Calculations on CH2C(CH2)NCH adsorbed on the (010) surface of NiSi with mixed Ni/Si termination (lattice parameters b < a < c) with rev-vdW-DF2 yield a d_min(C–Si), adsorbate C to surface Si of 1.85 Å, a d_min(N–Si), adsorbate N to surface Si of 1.88 Å, a d_min(C–Ni), adsorbate C to surface Ni of 2.19 Å, a length of the longest C-N bond within the adsorbed species of 1.41 Å and a longest carbon-carbon bond length in the adsorbate of 1.50 Å.